Computed values

Calculations on fluorine adatom layer on the aluminum-terminated NiAl(100) surface (periodic surface cell of 1.0 square nanometres) with rev-vdW-DF2 (remark: the surface itself rearranges) yield a work function Φ at 14.1 nm⁻² of 6.00 eV and an adsorbate Bader charge, averaged over the adlayer, at 14.1 adsorbates/nm² of -0.90 e. With rev-vdW-DF2//r2SCAN+rVV10, we obtain for initially bare Rh(100), after adsorbing 10.5 N per nm² (1.15 nm² cell) (remark: a rebuilt layer, which a real surface needn't reach; r2SCAN+rVV10 missed its lab check on level shifts; r2SCAN+rVV10's magnetism here may be an artefact) a WF of 5.70 eV and a ΔΦ relative to the unmodified surface of 0.32 eV. Calculations on an isolated 1.17 nm thick (010) slab of NiSi (nickel monosilicide) [Pnma] (thickness: 7 atomic layers, adsorbate: Cl (ordered, top side only), coverage: 3.5 atoms/nm²) with r2SCAN (remark: this method missed its lab check on elements' work functions) yield a WF (avg. of top and bottom faces) of 4.97 eV. Calculations on an isolated [0001] wire in vacuum, 0.79 nm in diameter, of Ta₂N (ditantalum nitride) [P3̄m1] (18 atoms/cell, cell formula Ta₁₂N₆) with RPBE on rescaled r2SCAN geometries (remark: this method missed its lab check on elements' work functions) yield a Φ of 3.64 eV. Calculations on a free-standing 0.68 nm thick (112) film of NbAs [I41md] (6 atomic layers, unlike faces with the top one Nb-terminated, with 3.2 N atoms/nm² adsorbed in an ordered layer on the top face) with r2SCAN (remark: this method missed its lab check on elements' work functions; magnetic here, unlike the bulk, perhaps spuriously) yield a WF (avg. of top and bottom faces) of 4.76 eV. With RPBE on rescaled r2SCAN geometries, we obtain for an isolated 1.39 nm thick (0001) slab of Ti (titanium) [P6₃/mmc] (6-layer slab) (remark: this method missed its lab check on elements' work functions) a Φ of 3.99 eV. Calculations on a free-standing 0.78 nm thick (110) film of TaN [Fm-3m] (5 atomic layers) with PBEsol on rescaled r2SCAN geometries (remark: this method missed its lab check on elements' work functions) yield a Φ of 4.14 eV. With rev-vdW-DF2, we obtain for the NH-covered Al/Cu-terminated θ-CuAl₂(101) surface (periodic surface cell of 1.41 square nanometres) a work function Φ at 0.7 nm⁻² of 4.42 eV, an adsorbate Bader charge, averaged over the adlayer, at 0.7 adsorbates/nm² of -1.45 e, a work function Φ at 4.3 nm⁻² of 3.78 eV, an adsorbate Bader charge, averaged over the adlayer, at 4.3 adsorbates/nm² of -1.53 e, a work function Φ at 6.4 nm⁻² of 3.45 eV and an adsorbate Bader charge, averaged over the adlayer, at 6.4 adsorbates/nm² of -1.55 e. With PBEsol on rescaled r2SCAN geometries, we obtain for an isolated 1.06 nm thick (100) slab of TiN (titanium nitride) [Fm3̄m] (thickness: 5 atomic layers, adsorbate: F (ordered, top side only), coverage: 5.6 atoms/nm²) (remark: this method missed its lab check on elements' work functions) a WF (avg. of top and bottom faces) of 4.23 eV. Calculations on an isolated 1.19 nm thick (101) slab of MoSi₂ (molybdenum disilicide) [I4/mmm] (slab of 12 atomic layers cleaved to leave Si 0.99 Å above the underlying Mo plane on each face, upper face carrying an ordered array of 7.4 F adatoms per nm²) with r2SCAN (remark: this method missed its lab check on elements' work functions) yield a WF (avg. of top and bottom faces) of 4.93 eV. With r2SCAN+rVV10, we obtain for initially unpassivated silver (100) surface with fluorine adsorbed to an areal density of 9.0 atoms/nm² (in-plane supercell area: 1.33 nm2) (remark: this method missed its lab check on level shifts) a WF of 6.97 eV and a ΔΦ relative to the unmodified surface of 2.69 eV. Calculations on an isolated [001] wire in vacuum, 0.49 nm in diameter, of AlCu₃ [Pmmn] (7 atoms per axial period (Al₂Cu₅), setting with b longer than a) with PBEsol on rescaled r2SCAN geometries (remark: this method missed its lab check on elements' work functions; partly reconstructed from the ideal cut; run without spin, though it may be magnetic) yield a Φ of 4.24 eV.